Simulation summary

Q: What does HSE06 on r²SCAN geometries give for an O atom (bonded to 3 Ga; 2.44 Å from the defect) at interstitial H (charge -1; as H on metal; nearest metals Ga at 1.6 Å, Ga at 1.9 Å, Ga at 2.9 Å, Ga at 3.0 Å and Ga at 3.4 Å) in amorphous Ga2O3 (remark: such values missed their lab check; a learned potential made the glass; usually not the lowest form at this charge; includes a lasting rearrangement of the glass)?
A: The quadrupole coupling C_Q of ¹⁷O is 6.48 MHz.